DFT results

MoPd4 (R-3m), +0.75% biaxial strain in the (0001) plane by PBEsol -> DOS within ~0.2 eV of E<sub>F</sub> 1.286 states/eV per atom, strain energy 2.298 meV atom⁻¹, mean in-plane stress σ<sub>∥</sub> (positive = tensile) 3.183 GPa
Al-La-Sn compound AlLaSn (I4/mmm) by MS-PBEl (remark: doubtful: the average over energy may be far from the value at the Fermi level itself, and can even change the other way) -> DOS within ~0.2 eV of E<sub>F</sub> 0.606 states/eV per atom
Al-Ru-Ga compound AlRuGa (Cmcm), in the MgRuGa lattice by HSEsol (remark: doubtful: the average over energy may be far from the value at the Fermi level itself, and can even change the other way) -> DOS within ~0.2 eV of E<sub>F</sub> 0.112 states/eV per atom
Zr<sub>2</sub>S<sub>2</sub>SeTe (P3m1), under biaxial strain of +0.5% in the (0001) plane by rVV10 -> DOS within ~0.2 eV of E<sub>F</sub> 0.276 states/eV per atom, strain energy 0.490 meV atom⁻¹, mean in-plane stress σ<sub>∥</sub> (positive = tensile) 0.522 GPa
NbSiC (P4/nmm) by rSCAN -> DOS within ~0.2 eV of E<sub>F</sub> 0.460 states/eV per atom
Ag<sub>4</sub>CaP<sub>2</sub> (silver calcium phosphide) (R-3m) by LDA -> DOS within ~0.2 eV of E<sub>F</sub> 0.114 states/eV per atom
Zn3SnO (Pm-3m) by r2SCAN+rVV10 -> DOS within ~0.2 eV of E<sub>F</sub> 0.318 states/eV per atom
Rh-Pt-Cu-Al compound Rh<sub>2</sub>PtCu<sub>2</sub>Al<sub>3</sub> (Cmm2) by PBEsol -> DOS within ~0.2 eV of E<sub>F</sub> 0.367 states/eV per atom, Hill shear modulus 58.64 GPa, Hill Young's modulus E<sub>H</sub> 159.2 GPa, Poisson's ratio (Voigt–Reuss–Hill average) 0.358, polycrystalline P-wave velocity 5.284 km s⁻¹, speed of sound (shear waves, polycrystal) 2.487 km s⁻¹
Ga2Al3N3P2 (R3m), at 7.5 GPa by MS-B86bl -> DOS within ~0.2 eV of E<sub>F</sub> 0.088 states/eV per atom
Ba-Ca compound BaCa (Pmmn) by PBEsol -> DOS within ~0.2 eV of E<sub>F</sub> 1.311 states/eV per atom, ⟨v<sub>F</sub>⟩ 2.278 10⁵ m/s, ħω_p (directional average) 2.043 eV, bulk resistivity × MFP, directional mean 31.17 10⁻¹⁶ Ω m²
germanium (Ge) (I4/mmm) by LDA -> DOS within ~0.2 eV of E<sub>F</sub> 0.452 states/eV per atom, ⟨v<sub>F</sub>⟩ 16.12 10⁵ m/s
GeSiC (P3m1), pressurized to 1.5 GPa by r2SCAN -> DOS within ~0.2 eV of E<sub>F</sub> 0.175 states/eV per atom, ħω_p (directional average) 4.162 eV, ab-plane unscreened plasma frequency 4.418 eV, free-carrier plasma energy in the c direction 3.596 eV, bulk resistivity × MFP, directional mean 21.75 10⁻¹⁶ Ω m², bulk resistivity × MFP, basal plane 20.11 10⁻¹⁶ Ω m²
SrRuIrAs<sub>2</sub> (strontium ruthenium iridium arsenide) (I-4m2) by PBEsol -> DOS within ~0.2 eV of E<sub>F</sub> 0.388 states/eV per atom, Hill shear modulus 38.90 GPa, Hill Young's modulus E<sub>H</sub> 102.4 GPa, C<sub>11</sub> 202.8 GPa, C<sub>12</sub> 83.83 GPa, C<sub>13</sub> 58.79 GPa
W-Ti-Al compound WTi<sub>2</sub>Al (P4<sub>2</sub>/mmc) by r2SCAN+SOC -> DOS within ~0.2 eV of E<sub>F</sub> 1.317 states/eV per atom
Sn<sub>2</sub>GePb<sub>5</sub> (Cmm2), (001) biaxial strain, ε<sub>∥</sub> = +3%, ε<sub>⊥</sub> = 0 by r2SCAN -> DOS within ~0.2 eV of E<sub>F</sub> 0.230 states/eV per atom, strain energy 15.01 meV atom⁻¹, mean in-plane stress σ<sub>∥</sub> (positive = tensile) 1.971 GPa
Ta-W-Mo-Co compound TaW<sub>2</sub>MoCo<sub>2</sub> (Fmm2), in the TaNb<sub>2</sub>MoCo<sub>2</sub> lattice by r2SCAN+rVV10 -> DOS within ~0.2 eV of E<sub>F</sub> 0.845 states/eV per atom